First-principles data

According to r2SCAN+D3(BJ), the (10-10) rhombohedral CaPd$_{4}$Ga$_{2}$Al surface [R-3m, rhombohedral] (5.0 Å thin film) has a WF of 3.93 eV.

According to r²SCAN, the (110) orthorhombic Pt$_{3}$Au surface [Pmmm, orthorhombic] (11.4 Å thin film) has a WF of 5.68 eV.

According to GGA-PBEsol, the (010) orthorhombic Sc$_{2}$HfPd$_{3}$Ge$_{3}$ surface [Amm2, orthorhombic] (5.8 Å thin film) has a WF of 3.59 eV.

According to r²SCAN, the (010) orthorhombic WRu$_{6}$Al$_{5}$ surface [Cmmm, orthorhombic] (12.7 Å thin film) has a WF of 4.70 eV.

According to GGA-PBEsol, the (110) tetragonal W$_{2}$IrPt surface [P4/mmm, tetragonal] (9.6 Å thin film) has a WF of 4.87 eV.

According to GGA-PBEsol, the (010) tetragonal IrGaAl$_{4}$ surface [I4$_{1}$/amd, tetragonal] (4.2 Å thin film) has a WF of 4.37 eV.

At the GGA-PBEsol level, the (100) orthorhombic Au$_{2}$SnBi surface [Pmmn, orthorhombic] (11.0 Å thin film) shows a WF of 4.40 eV.

According to GGA-PBEsol, the (110) tetragonal Ta$_{5}$Mo$_{4}$Ni surface [P4/mmm, tetragonal] (6.8 Å thin film) has a WF of 4.81 eV.

At the HSE level, the (110) tetragonal Hf$_{5}$Te$_{4}$ surface [I4/m, tetragonal] (22.5 Å thin film) shows a WF of 3.48 eV.

At the r²SCAN level, a freestanding sheet of trigonal NiTeS [P3m1, trigonal] (1-layer slab) (remark: doubtful) shows a WF of 4.46 eV.

According to HSE12s, the (010) orthorhombic La$_{5}$IrGa$_{2}$ surface [Pbam, orthorhombic] (18.1 Å thin film) has a WF of 2.70 eV.

At the r²SCAN level, the (10-11) rhombohedral Pd$_{2}$NiSn$_{4}$ surface [R-3m, rhombohedral] (3.6 Å thin film) shows a WF of 4.39 eV.

At the GGA-PBEsol level, a film, in (100) orientation, of MgAg$_{2}$Cu (~10 Å slab cut parallel to {110} of the tetragonal parent structure, with Pd occupying the outermost Ag sites) shows a WF of 4.21 eV.

At the GGA-PBEsol level, a film, in (110) orientation, of TaNiAl$_{2}$ (ca. 8 Å thick, in the ordered crystal's own setting) shows a WF of 4.42 eV.

At the r²SCAN level, a film, in (001) orientation, of TiPSe (≈12-Å-thick layer with the outermost Se substituted by S, indices in the ordered crystal's lattice basis) shows a WF of 5.37 eV.

At the HSE03 level, the (110) surface of Y3Cu2Zn4 [C2/m] (7.9 Å film) shows a WF of 3.56 eV.

At the optB88-vdW level, the (111) cubic Hf$_{6}$Zr$_{2}$N surface [Fm-3m, cubic] (20.6 Å thin film) shows a WF of 4.84 eV.

According to r2SCAN+D3(BJ)-ATM+SOC, the (001) cubic Ba$_{2}$P surface [Fd-3m, cubic] (13.1 Å thin film) has a WF of 2.26 eV.

At the r²SCAN level, the (11-20) hexagonal Co$_{4}$PdNi surface [P-6m2, hexagonal] (3.8 Å thin film) shows a WF of 4.56 eV.

At the r2SCAN+rVV10 level, the (100) tetragonal MgNi$_{2}$Si$_{2}$ surface [I4/mmm, tetragonal] (9.5 Å thin film) shows a WF of 4.67 eV.

At the GGA-PBEsol level, a (100) film of YScGa (about 8 Å thick (on the ordered crystal's own axes), with Cd for the outermost Ga) shows a WF of 3.67 eV.

According to r²SCAN, a film, in (100) orientation, of FeIr$_{2}$Rh (~8 Å slab cut parallel to {110} of the tetragonal parent structure, with Cr occupying the outermost Fe sites) (remark: doubtful) has a WF of 5.02 eV.

According to HISS, a freestanding sheet of tetragonal Cu$_{2}$Bi$_{2}$O$_{2}$SSe [P4mm, tetragonal] (2-layer slab) (remark: doubtful) has a WF of 6.90 eV.

At the GGA-PBEsol level, the (110) CsCl-type LaAg surface [Pm-3m, cubic] (15.9 Å thin film) shows a WF of 2.85 eV.

At the LDA level, Ge substituting for As in a sheet of AsP (1 in 24) shows a WF of 5.38 eV.

According to r²SCAN, the (311) cubic Pd$_{3}$In surface [Pm-3m, cubic] (4.8 Å thin film) has a WF of 4.59 eV.

At the r²SCAN level, the (101) tetragonal Zr$_{4}$Ru surface [I4/m, tetragonal] (12.1 Å thin film) shows a WF of 3.17 eV.

At the LDA level, the (110) tetragonal SrCa$_{2}$Al surface [P4/mmm, tetragonal] (10.7 Å thin film) shows a WF of 1.98 eV.

According to LDA, a film, in (100) orientation, of CaBi$_{2}$F$_{8}$ (≈8-Å-thick layer with the outermost F substituted by Br, indices in the ordered crystal's lattice basis) (remark: doubtful) has a WF of 4.67 eV.

At the GGA-PBEsol level, the (110) tetragonal Ta$_{2}$VMo$_{3}$ surface [P4/mmm, tetragonal] (8.9 Å thin film) shows a WF of 4.65 eV.

According to r²SCAN, the (100) tetragonal Au$_{8}$Sb surface [I4/mmm, tetragonal] (8.9 Å thin film) has a WF of 4.94 eV.

According to GGA-PBEsol, the (11-20) rhombohedral ordered Sn$_{0.25}$Ge$_{0.75}$ surface [R-3, rhombohedral] (5.2 Å thin film) has a WF of 4.53 eV.